Q: What does r2SCAN+rVV10 give for a hydrogen adatom on niobium (110)?
A: The closest Nb separation at the diffusion saddle point (lowest-barrier hop) is 1.94 Å, the h$_{TS}$ of the easiest hop (zero at the clean surface's outermost atom) is 1.28 Å, the Bader charge at the saddle point for the most favorable hop is -0.59 e and the magnitude of the Hirshfeld atomic spin population N↑ − N↓ of the adatom at the easiest hop's saddle point is 0.00 μ_B.